{"compound": "single tungsten adatom on Cu(111) whose surface layer is a quarter Ge", "method": "GGA-PBEsol", "remark": "the same calculation in r2SCAN+rVV10 missed its lab check on metal adatoms; the adatom is metastable, as it's lower once it enters or rearranges the surface; functionals disagree on its spin; the added element's arrangement is assumed", "ΔE_ads from the free atom (negative = exothermic) [eV]": -3.548}
{"compound": "Zn_1 on Ta(100)", "method": "RPBE", "remark": "the same calculation in r2SCAN+rVV10 missed its lab check on metal adatoms", "ΔE_ads from the free atom (negative = exothermic) [eV]": -1.048}